Simulation summary

| formula | system | method | remark | binding energy (positive if bound) relative to 4 separate atoms of interstitial H 6.8 Å into the Si (Fermi level at the VBM of Si0.5Ge0.5) [eV] | binding energy (positive if bound) relative to 4 separate atoms of interstitial H 6.8 Å into the Si (Fermi level at mid-gap of Si0.5Ge0.5) [eV] | binding energy (positive if bound) relative to 4 separate atoms of interstitial H 6.8 Å into the Si (Fermi level at the CBM of Si0.5Ge0.5) [eV] |
|---|---|---|---|---|---|---|
| Si vacancy with added 4 H near the interface of pseudomorphic Si0.5Ge0.5 on Si(001) | d_int = 3.4 Å (in Si, from interface #1) | HSE06 | one site in one model; not checked against measurements | 8.56 | 9.06 | 6.85 |